Computed values

When CaAuSi2 in P63/mmc is calculated with hybrid DFT (HSE06) (remark: doubtful: it includes the strain energy of another functional's geometry), the formation energy is -0.23 eV per atom.
When PtLa2Ba in R3m is calculated with HSE12s, the density of states within about 0.2 eV of the Fermi level is 1.093 states/eV per atom and the mean Fermi velocity is 1.946 10⁵ m/s.
We ran N12-SX on IrIn2 in Fm-3m and found that its volume is 21.4 Å³ per atom.
We ran DFT (r2SCAN) on tetragonal manganese mononitride (+2.4% biaxial strain in the (001) plane) and found that its volume is 9.5 Å³ per atom.
We ran PET-OMAD-S (machine-learned potential) on Sn3SeTe2 in Immm and found that its volume is 29.4 Å³ per atom.
We ran HSE06+BSE on HfBaP2O8 in P-3m1 and found that its binding energy of the lowest direct exciton is 1.272 eV, its energy of the lowest bright exciton is 5.449 eV and its refractive index at 589 nm with excitons is 1.738.
When AlKSi in P63/mmc is calculated with PET-OMat-S+D3(BJ) (machine-learned potential), the volume is 27.5 Å³ per atom.
We ran r2SCAN+D4 on Al2Ga2Te5Se in Cm (remark: doubtful: it includes the strain energy of another functional's geometry) and found that its formation energy is -0.48 eV per atom.
When CaCu2SiS4 in I-42m is calculated with DFT-LDA, the volume is 18.5 Å³ per atom.
When Ag4Mg2Sr5Ba in I4/mmm is calculated with rev-vdW-DF2, the volume is 32.6 Å³ per atom.
When Zn2MgS2Se in I-4m2 is calculated with WC (remark: doubtful: it includes the strain energy of another functional's geometry), the formation energy is -0.96 eV per atom.
We ran TASK on MgHgO2 in Pmmn (remark: doubtful: the gap is so narrow that the bands may be inverted) and found that its mean electron effective mass is 0.20 electron masses.
We ran HSE03 on In2AuSrGe in I4mm (+1% uniaxial strain along [110]) and found that its calculated band gap is 0.00 eV.
We ran hybrid DFT (HSE06) on Ga2MnS3O in P1 and found that its formation energy is -1.15 eV per atom.
When AlGa2Sb3 in I-4m2 (+3.6% uniaxial strain along [100]) is calculated with DFT (PBEsol), the lowest optical phonon at the zone centre (negative if imaginary) is 49.65 cm⁻¹, the mean lattice thermal conductivity at 300 K is 27.64 W/(m K), the lattice thermal conductivity across the c axis at 300 K is 29.20 W/(m K) and the mean lattice thermal conductivity at 300 K with a single isotope of each element is 28.17 W/(m K).
We ran DFT (r2SCAN) on inverse spinel triiron tetraoxide (remark: without LO-TO splitting) and found that its highest zone-center phonon frequency is 619 cm⁻¹. Measurements on it find a highest zone-centre phonon of 664.9 cm⁻¹ (inverse spinel, A1g Raman mode, Raman spectroscopy).